Calculated properties

| compound | symmetry | system | theory | remark | result |
|---|---|---|---|---|---|
| gaseous Hf(NiPr2)(OMe)3 | - | name: (diisopropylamido)trimethoxohafnium | ωB97M-V without VV10//ωB97X-D3(BJ) | not checked against measurements | isotropic static electronic polarizability 26.1 Å³ |
| α-GaN | - | Fe substitutional on Ga complexed with a Li substitutional on Ga, charge -1, spin 3, about Cs symmetry, nucleus: N with 1 Fe at 1.88 Å, 2 Ga at 1.90 Å and 1 Li at 2.00 Å, 1.88 Å from the atom with the most spin | DD-PBE0 on HSE06 geometries | a state with opposed spins is lower; not HSE06's ground state | isotropic ¹⁴N hfcc 4.54 MHz; dipolar hyperfine coupling T of ¹⁴N (A∥ = A_iso + 2T) -0.81 MHz; ¹⁴N nuclear quadrupole coupling constant -1.36 MHz; integrated spin magnetization in the atom's Voronoi volume 0.284 electrons |
| AlN(0001) with every outermost Al singly capped (OH:H2O = 3:1), after adsorptive uptake of 4.0 HCl nm⁻² | - | lateral cell area of 1.00 nm² | r2SCAN+rVV10 | a rebuilt layer, which a real surface needn't reach; from a provisional projection; the polar slab has an unscreened field; the starting surface has a lower form | average N-Al back-bond ICOHP before surface modification (bonds that stay intact, surface N that receives 1 added H) -5.71 eV; mean ICOHP of the intact N–Al back bonds after modification, for surface N bonded to 1 added H -5.58 eV |
| dissociation of adsorbed Ir(acac)3 into adsorbed Ir(CH3C(O)CHC(CH2)O)(acac)2 and adsorbed H on Ir(100) | - | acac: acetylacetonate | harmonic transition-state theory on RPBE//rev-vdW-DF2 | the reactant is unbound in this method, so this means little | log10(kf/s⁻¹) at 200 °C 6.5; log10(kf/s⁻¹) at 300 °C 7.7; log10(kf/s⁻¹) at 400 °C 8.5 |
| N substituting for Si near the interface between Si4O5N2 and Si(001) | - | 3.9 Å from interface 1 on the Si side | TASK | one site in one model; shallow levels aren't counted | charge state of lowest formation energy with EF at the silicon valence band edge 0.00 e; equilibrium charge state at EF = EC in Si -1 e |
| bare Si(001)-2×1 | - | reaction B(CH3)3(g) → B(CH3)2* + CH3* (dissociative adsorption; the two halves go to the two atoms of one dimer) at whichever two nearby dimer atoms give the lowest path (bare Si and bare Si), periodic cell with a 2.36 nm² cross section | HSE06-D3(BJ)//r2SCAN+rVV10 | its k-points omit Γ, so the gap may be too wide | calculated gap between the highest occupied and lowest unoccupied levels of the unreacted thin slab (surface states included) 0.94 eV; pre-reaction HOMO level of the slab relative to E_vac -5.49 eV; lowest unoccupied eigenvalue of the slab prior to the step (E_vac = 0) -4.55 eV; calculated electronic gap of the thin slab model with its surface states in the TS structure 0.99 eV; calculated band gap of the thin slab with adsorbed products (surface states included) 1.00 eV |
| aqueous reaction in which H3PO4 breaks the Sn-O bond of the Sn(CH3)(OH)2-OSn(OH)2CH3 cluster (a model for a tin-oxo metal oxide resist) | - | 3 additional explicit waters, etchant concentration 1 mol L⁻¹, via initial coordination of the entering ligand to the metal, not the lowest route located | LC-ωPBE-D3(BJ)/SMD//B3LYP-D4 | this method missed its lab check; rough, as a constrained structure stands in for a saddle; the metal has fewer neighbors than in many solids, so may react far more easily than its film; the metal may hold too few waters; ωB97M-V's barriers on metals are below measured ones; forms with a further bridge, which can be much lower, were left out | Gibbs energy of activation at 25 °C taken as the largest increase from the reactants or any preceding minimum 28.2 kJ/mol |
| isolated Cr adatom at the B-type step (triangular microfacet) on Ru(0001) | - | - | r2SCAN+rVV10 | this method missed its lab check on barriers; the program warned about an electronic state; functionals disagree on its spin; the slab's magnetism may be an artefact | diffusion barrier for hopping along the lower step edge 0.228 eV; activation energy for hopping down over the step edge, starting at the upper edge 0.567 eV |
| SiH3N(CH3)2 adsorbed on Si-terminated PtSi(011) (axes b < a < c) precovered with 6.3 Cl per nm² | - | 1.58 nm² cell | r2SCAN+rVV10//rev-vdW-DF2 | the same calculation in rev-vdW-DF2 missed its lab check on clean surfaces; it binds differently on the clean surface | adsorption energy difference from the bare surface (positive if weaker) 1.25 eV |
| the gas-phase protolysis TiCp(OH)2Cl + H2O → TiCp(OH)3 + HCl | - | - | r2SCAN-D4//ωB97X-D3(BJ) | the same calculation in ωB97M-V missed its lab check on activation energies; the saddle lies below the separated products | enthalpy of activation at 298 K (singlet pathway, from separated reactants) 14.7 kJ/mol |
| Si vacancy near the interface of a HfO2/SiO2 stack on Si(001) | - | 4.4 Å inside the Si from Si/SiO2 interface 1 (top (001) face of Si), site with 4 bonds to Si | TASK | one site in one model; one charge is only metastable; the defect moves or rebonds away from this site; a nearby site is lower; a lower state of another sort isn't counted; not converged with the cell's size; a broken-symmetry spin state; the same calculation in HSE06 missed its lab check | +2/0 CTL with respect to the VBM of Si -0.08 eV |
| amorphous 1:3:6 indium-gallium-zinc oxide | - | no defects introduced | HSE06 ΔSCF on r2SCAN geometries | such values missed their lab check; a learned potential made the glass | relative chemical shift of the mean O 1s binding energy with respect to Ga 2p, vs. crystalline β-Ga2O3, averaged over 8 quenched samples -0.22 eV; shift of the mean binding-energy separation EB(O 1s) − EB(Ga 2p) from its crystalline β-Ga2O3 value, lowest of 8 quenched samples -0.30 eV; ΔΔE_B(O 1s − Ga 2p), atom-averaged, relative to crystalline β-Ga2O3, highest of 8 quenched samples -0.15 eV; 1σ scatter of the shift in mean BE(O 1s) − mean BE(Ga 2p) over 8 quenched structures 0.05 eV; average over 8 quenched samples of the change in the mean O 1s less In 3d binding-energy difference relative to crystalline In2O3 0.19 eV; change in the average core-level binding-energy difference O 1s minus In 3d from crystalline In2O3, minimum among 8 quenched samples 0.01 eV |
| gaseous Zn(NHtBu) | - | name: (tert-butylamido)zinc | binary-encounter-Bethe (BEB) theory on G0W0 levels//ωB97X-D3(BJ) | not checked against measurements | total electron-impact ionization cross section Q_ion(8 eV) 0.0484 Å²; total electron-impact ionization cross section Q_ion(10 eV) 0.599 Å²; total electron-impact ionization cross section Q_ion(12 eV) 1.24 Å²; total electron-impact ionization cross section Q_ion(15 eV) 3.06 Å²; total electron-impact ionization cross section Q_ion(20 eV) 6.77 Å²; total electron-impact ionization cross section Q_ion(30 eV) 12.1 Å² |
| fourth intermediate in the aqueous cleavage of the Ge-N bond of GeF3-NH2 (a cluster model of the oxidised surface of a nitride of Ge) by F⁻ | - | 3 further explicit waters, etchant at 1 mol/L, associative path; at this point: adduct | B3LYP-D4/C-PCM | - | Ge–N_LG distance (LG: leaving group) 2.033 Å; length of the new Ge-O bond 1.842 Å; angle between the newly formed bond and the leaving-group bond 179 deg |
| O interstitial near the amorphous HfO2/amorphous InGaZn4O7 interface | - | 1.6 Å into a-HfO2 from interface 2, q = +2: 1 O neighbours, q = -2: 1 Hf + 1 In + 2 Zn neighbours | TASK | one site in one model; a metastable level in HSE06; the defect moves or rebonds away from this site; its depth differs with its charge; the same calculation in HSE06 missed its lab check | +1/-2 trap level above the valence band edge of amorphous InGaZn4O7 1.07 eV |
| RuO4 on hydroxyl-covered β-Ga2O3(010), terminal OH density 5.8 nm⁻², bridging OH density 5.8 nm⁻² | - | 0.73 intact molecules per nm² | r2SCAN+rVV10 | not checked against measurements | E_slab+ads − E_slab − E_ads,free -0.78 eV |
| trigonal S2Zr | P-3m1 | 1T, tensile strain along [0001] with all other stresses allowed to relax | r2SCAN+rVV10 | - | lateral strain in the [2-1-10] direction at 12.5% elongation -0.1 %; lateral strain in the [2-1-10] direction at 15% elongation -0.1 % |
| decomposition of adsorbed SiCl(CH3)3 to adsorbed SiCl(CH3)2 and adsorbed CH3 on the W(110) surface | - | - | rev-vdW-DF2 | not checked against measurements | surface reaction energy ΔE, each adsorbate in its own cell -1.29 eV |
| amorphous In-Ga-Zn oxide (In:Ga:Zn = 1:1:2) | - | interstitial H (charge 0; as H on metal; nearest metals Zn at 1.7 Å, Zn at 1.7 Å, Ga at 2.7 Å, Zn at 3.1 Å and In at 3.2 Å) | HSE | not checked against measurements; a learned potential made the glass; the structure isn't a minimum in HSE06 | energy relative to the mean of the two neighbouring charge states, positive if this form is never stable, counting only the hydride at -1 2.18 eV |
| Ti2AlN | P63/mmc | interstitial Cl, under 1 bar each of HCl and H2, if no compound forms | PBEsol on rescaled r2SCAN geometries | not checked against measurements | log10 of the chlorine solubility (atoms per host atom) at 100 °C -42.9; log10 of the chlorine solubility (atoms per host atom) at 400 °C -26.4; log10 of the chlorine solubility (atoms per host atom) at 800 °C -18.6 |
| gaseous ZrH2 | - | name: zirconium dihydride | binary-encounter-Bethe (BEB) theory on G0W0 levels//ωB97X-D3(BJ) | not checked against measurements | total electron-impact ionization cross section Q_ion(8 eV) 0.272 Å²; total electron-impact ionization cross section Q_ion(10 eV) 0.945 Å²; total electron-impact ionization cross section Q_ion(12 eV) 2.08 Å²; total electron-impact ionization cross section Q_ion(15 eV) 3.65 Å²; total electron-impact ionization cross section Q_ion(20 eV) 5.42 Å²; total electron-impact ionization cross section Q_ion(30 eV) 7.03 Å² |
| AlSb(110) surface without adsorbates | - | neutral Si atom on Sb's site, 1.61 nm² slab cell | RPBE//r2SCAN+rVV10 | r2SCAN+rVV10 missed its lab check | E(top layer) − E(layer 6) 0.32 eV; energy change on moving the atom from the sixth layer to the second layer 0.02 eV; segregation energy from the sixth atomic layer to the third atomic layer, negative if favourable 0.08 eV; E(layer 4) − E(layer 6) 0.00 eV |
| cubic AlSc | Pm-3m | suspended 0.77 nm diameter [111]-oriented nanowire, 14 atoms per unit cell, composition Al7Sc7 | r²SCAN | - | fractional coordination loss 1 − ⟨Z⟩/Z_bulk of the ideal cut (neighbors within 3.51 Å) 37 %; fraction of atoms with CN < CN_bulk in the ideal bulk-truncated structure 86 % |
| gaseous Rh(thd)(CO)2 | - | name: dicarbonyl(2,2,6,6-tetramethyl-3,5-heptanedionato)rhodium | G0W0@ωB97X-D3(BJ)//ωB97X-D3(BJ) | not checked against measurements | electron binding energy of occupied level 25, numbered downward from the highest with degenerate levels taken together 16.3 eV; electron binding energy of occupied level 26, numbered downward from the highest with degenerate levels taken together 16.6 eV; electron binding energy of occupied level 27, numbered downward from the highest with degenerate levels taken together 16.7 eV; electron binding energy of occupied level 28, numbered downward from the highest with degenerate levels taken together 17.4 eV; electron binding energy of occupied level 29, numbered downward from the highest with degenerate levels taken together 17.6 eV; electron binding energy of occupied level 30, numbered downward from the highest with degenerate levels taken together 19.0 eV |